| Formula | Space group | Method | Remark | Result |
|---|---|---|---|---|
| InPt<sub>2</sub>Y | P6<sub>3</sub>/mmc, No. 194 | r2SCAN meta-GGA | - | shear modulus 41 GPa; Young's modulus 111 GPa |
| NiO<sub>6</sub>Sb<sub>2</sub> | P4<sub>2</sub>/mnm, No. 136 | r2SCAN meta-GGA | - | density 6.60 g/cm³; energy above competing phases -131 meV/atom; cohesive energy 4.50 eV/atom |
| Ag2ZnSiO4 | Pc | r2SCAN meta-GGA | - | shear modulus 18 GPa; Young's modulus 52 GPa |
| Ca3MgO4 | Cmmm | GW (G0W0@r2SCAN) | - | computed band gap 6.76 eV |
| GdBiTe3 | R3m | r2SCAN+rVV10 | without LO-TO splitting | top optical phonon 152 cm-1 |
| CaLa<sub>2</sub>S<sub>4</sub>(213) surface | I-42d, No. 122 | r2SCAN meta-GGA | - | surface energy 0.75 J/m2 |
| BiO<sub>7</sub>Ti<sub>8</sub> | Cmmm, No. 65 | r2SCAN meta-GGA | - | bulk modulus 165 GPa |
| orthorhombic CaHfO<sub>3</sub> | - | r2SCAN meta-GGA | - | computed band gap 5.04 eV |